First-principles data

Task: estimate the r2SCAN meta-GGA result for an In atom (with a share of the trapped electrons; neighbours O at 2.12, 2.19, 2.27, 2.34 and 2.37 Å; nearest metal Ga at 2.76 Å; 2.04 Å from the defect) at an O vacancy (charge 0; the missing O was bonded to 2 In and 1 Ga; nearest metals Ga at 1.1 Å, In at 2.0 Å, In at 3.0 Å, Zn at 3.2 Å and In at 3.6 Å) in a-InGaZnO₄ cooled at a rate of 270 × 10¹² K/s (remark: such values missed their lab check, which had only other elements; a learned potential made the glass; includes a lasting rearrangement of the glass).
Answer: ¹¹⁵In quadrupole coupling C_Q (eQV_zz/h) 275 MHz and asymmetry parameter of the nuclear quadrupole interaction 0.39